First-principles data

Crystal	System	Theory	Remark	Binding energy (positive if bound) relative to interstitial H 4.9 Å into the amorphous InGa3Zn2O8 (Fermi level at the VBM of amorphous InGa3Zn2O8) [eV]	Binding energy (positive if bound) relative to interstitial H 4.9 Å into the amorphous InGa3Zn2O8 (Fermi level at mid-gap of amorphous InGa3Zn2O8) [eV]	Binding energy (positive if bound) relative to interstitial H 4.9 Å into the amorphous InGa3Zn2O8 (Fermi level at the CBM of amorphous InGa3Zn2O8) [eV]
Ti_Ga with added H near the a-HfO₂/a-InGa₃Zn₂O₈ interface	3.0 Å into the amorphous InGa3Zn2O8 from interface 1	hybrid DFT (HSE06)	one site in one model; includes a wider rearrangement of the stack; not checked against measurements	0.01	0.01	0.01